We ran binary-encounter-Bethe (BEB) theory on G0W0 levels//ωB97X-D3(BJ) on gaseous CHF2 (name: difluoromethyl radical) (remark: not checked against measurements) and found that its total ionization cross section at an incident electron energy of 12 eV is 0.0780 Å², its total ionization cross section at an incident electron energy of 15 eV is 0.201 Å², its total ionization cross section at an incident electron energy of 20 eV is 0.692 Å², its total ionization cross section at an incident electron energy of 30 eV is 2.05 Å², its total ionization cross section at an incident electron energy of 50 eV is 3.55 Å² and its total ionization cross section at an incident electron energy of 70 eV is 4.18 Å². When gaseous InHMeCl (name: chlorohydrido(methyl)indium) is calculated with binary-encounter-Bethe (BEB) theory on G0W0 levels//ωB97X-D3(BJ) (remark: not checked against measurements), the total ionization cross section at an incident electron energy of 12 eV is 0.458 Å², the total ionization cross section at an incident electron energy of 15 eV is 1.97 Å², the total ionization cross section at an incident electron energy of 20 eV is 4.71 Å², the total ionization cross section at an incident electron energy of 30 eV is 8.22 Å², the total ionization cross section at an incident electron energy of 50 eV is 11.0 Å² and the total ionization cross section at an incident electron energy of 70 eV is 11.5 Å². We ran binary-encounter-Bethe (BEB) theory on Hartree-Fock orbitals with an ωB97M-V threshold on gaseous IrCl3Br (name: bromotrichloroiridium) (remark: not checked against measurements; a ground state's spin is unsure) and found that its total ionization cross section at an incident electron energy of 12 eV is 0.162 Å². When gaseous GaO (name: gallium monoxide) is calculated with binary-encounter-Bethe (BEB) theory on Hartree-Fock orbitals with an ωB97M-V threshold (remark: not checked against measurements), the total ionization cross section at an incident electron energy of 12 eV is 0.336 Å², the total ionization cross section at an incident electron energy of 15 eV is 1.03 Å², the total ionization cross section at an incident electron energy of 20 eV is 2.08 Å², the total ionization cross section at an incident electron energy of 30 eV is 3.35 Å², the total ionization cross section at an incident electron energy of 50 eV is 4.42 Å² and the total ionization cross section at an incident electron energy of 70 eV is 4.71 Å². We ran binary-encounter-Bethe (BEB) theory on Hartree-Fock orbitals with an ωB97M-V threshold on gaseous LaCl3(thf) (name: trichloro(tetrahydrofuran)lanthanum) (remark: not checked against measurements) and found that its total ionization cross section at an incident electron energy of 12 eV is 0.469 Å², its total ionization cross section at an incident electron energy of 15 eV is 3.44 Å², its total ionization cross section at an incident electron energy of 20 eV is 8.88 Å², its total ionization cross section at an incident electron energy of 30 eV is 16.5 Å², its total ionization cross section at an incident electron energy of 50 eV is 23.2 Å² and its total ionization cross section at an incident electron energy of 70 eV is 24.6 Å². When gaseous TiCl4(py) (name: tetrachloro(pyridine)titanium) is calculated with binary-encounter-Bethe (BEB) theory on G0W0 levels//ωB97X-D3(BJ) (remark: not checked against measurements), the total ionization cross section at an incident electron energy of 12 eV is 0.786 Å², the total ionization cross section at an incident electron energy of 15 eV is 4.73 Å², the total ionization cross section at an incident electron energy of 20 eV is 11.8 Å², the total ionization cross section at an incident electron energy of 30 eV is 21.4 Å², the total ionization cross section at an incident electron energy of 50 eV is 29.0 Å² and the total ionization cross section at an incident electron energy of 70 eV is 30.5 Å². We ran binary-encounter-Bethe (BEB) theory on G0W0 levels//ωB97X-D3(BJ) on gaseous SiHBr2I (name: dibromoiodosilane) (remark: not checked against measurements) and found that its total ionization cross section at an incident electron energy of 12 eV is 1.01 Å², its total ionization cross section at an incident electron energy of 15 eV is 3.98 Å², its total ionization cross section at an incident electron energy of 20 eV is 8.50 Å², its total ionization cross section at an incident electron energy of 30 eV is 13.9 Å², its total ionization cross section at an incident electron energy of 50 eV is 17.1 Å² and its total ionization cross section at an incident electron energy of 70 eV is 17.0 Å². When gaseous Ge(O)H2 (name: dihydridooxogermanium) is calculated with binary-encounter-Bethe (BEB) theory on G0W0 levels//ωB97X-D3(BJ) (remark: not checked against measurements), the total ionization cross section at an incident electron energy of 12 eV is 0.220 Å², the total ionization cross section at an incident electron energy of 15 eV is 0.959 Å², the total ionization cross section at an incident electron energy of 20 eV is 2.33 Å², the total ionization cross section at an incident electron energy of 30 eV is 4.24 Å², the total ionization cross section at an incident electron energy of 50 eV is 5.73 Å² and the total ionization cross section at an incident electron energy of 70 eV is 6.02 Å². When gaseous GeClBr (name: bromochlorogermylene) is calculated with binary-encounter-Bethe (BEB) theory on G0W0 levels//ωB97X-D3(BJ) (remark: not checked against measurements), the total ionization cross section at an incident electron energy of 12 eV is 0.598 Å², the total ionization cross section at an incident electron energy of 15 eV is 2.58 Å², the total ionization cross section at an incident electron energy of 20 eV is 5.56 Å², the total ionization cross section at an incident electron energy of 30 eV is 9.13 Å², the total ionization cross section at an incident electron energy of 50 eV is 11.4 Å² and the total ionization cross section at an incident electron energy of 70 eV is 11.4 Å². When gaseous Ni(OH)2 (name: dihydroxonickel) is calculated with binary-encounter-Bethe (BEB) theory on G0W0 levels//ωB97X-D3(BJ) (remark: not checked against measurements), the total ionization cross section at an incident electron energy of 12 eV is 0.118 Å², the total ionization cross section at an incident electron energy of 15 eV is 0.904 Å², the total ionization cross section at an incident electron energy of 20 eV is 2.34 Å², the total ionization cross section at an incident electron energy of 30 eV is 4.45 Å², the total ionization cross section at an incident electron energy of 50 eV is 6.60 Å² and the total ionization cross section at an incident electron energy of 70 eV is 7.41 Å². When gaseous CrOCl2 (name: dichlorooxochromium) is calculated with binary-encounter-Bethe (BEB) theory on Hartree-Fock orbitals with an ωB97M-V threshold (remark: not checked against measurements; its ionization threshold is unsure), the total ionization cross section at an incident electron energy of 12 eV is 0.0515 Å² and the total ionization cross section at an incident electron energy of 15 eV is 0.978 Å². We ran binary-encounter-Bethe (BEB) theory on G0W0 levels//ωB97X-D3(BJ) on gaseous AsCl2(SH) (name: dichloro(sulfanyl)arsine) (remark: not checked against measurements) and found that its total ionization cross section at an incident electron energy of 12 eV is 0.557 Å², its total ionization cross section at an incident electron energy of 15 eV is 2.66 Å², its total ionization cross section at an incident electron energy of 20 eV is 6.42 Å², its total ionization cross section at an incident electron energy of 30 eV is 11.2 Å², its total ionization cross section at an incident electron energy of 50 eV is 14.6 Å² and its total ionization cross section at an incident electron energy of 70 eV is 14.9 Å². We ran binary-encounter-Bethe (BEB) theory on G0W0 levels//ωB97X-D3(BJ) on gaseous SiHFBrI (name: bromofluoroiodosilane) (remark: not checked against measurements) and found that its total ionization cross section at an incident electron energy of 12 eV is 0.652 Å², its total ionization cross section at an incident electron energy of 15 eV is 2.69 Å², its total ionization cross section at an incident electron energy of 20 eV is 5.86 Å², its total ionization cross section at an incident electron energy of 30 eV is 10.0 Å², its total ionization cross section at an incident electron energy of 50 eV is 12.9 Å² and its total ionization cross section at an incident electron energy of 70 eV is 13.2 Å². We ran binary-encounter-Bethe (BEB) theory on G0W0 levels//ωB97X-D3(BJ) on gaseous Nb(CF3)Cl4 (name: tetrachloro(trifluoromethyl)niobium) (remark: not checked against measurements) and found that its total ionization cross section at an incident electron energy of 12 eV is 0.0922 Å², its total ionization cross section at an incident electron energy of 15 eV is 1.99 Å², its total ionization cross section at an incident electron energy of 20 eV is 6.80 Å², its total ionization cross section at an incident electron energy of 30 eV is 13.9 Å², its total ionization cross section at an incident electron energy of 50 eV is 20.2 Å² and its total ionization cross section at an incident electron energy of 70 eV is 21.9 Å². When gaseous BCl2(OEt) (name: dichloro(ethoxy)borane) is calculated with binary-encounter-Bethe (BEB) theory on G0W0 levels//ωB97X-D3(BJ) (remark: not checked against measurements), the total ionization cross section at an incident electron energy of 12 eV is 0.0596 Å², the total ionization cross section at an incident electron energy of 15 eV is 1.46 Å², the total ionization cross section at an incident electron energy of 20 eV is 4.89 Å², the total ionization cross section at an incident electron energy of 30 eV is 10.0 Å², the total ionization cross section at an incident electron energy of 50 eV is 14.4 Å² and the total ionization cross section at an incident electron energy of 70 eV is 15.4 Å². When gaseous YCl3(thf) (name: trichloro(tetrahydrofuran)yttrium) is calculated with binary-encounter-Bethe (BEB) theory on Hartree-Fock orbitals with an ωB97M-V threshold (remark: not checked against measurements), the total ionization cross section at an incident electron energy of 12 eV is 0.217 Å², the total ionization cross section at an incident electron energy of 15 eV is 2.92 Å², the total ionization cross section at an incident electron energy of 20 eV is 8.18 Å², the total ionization cross section at an incident electron energy of 30 eV is 15.6 Å², the total ionization cross section at an incident electron energy of 50 eV is 22.0 Å² and the total ionization cross section at an incident electron energy of 70 eV is 23.5 Å².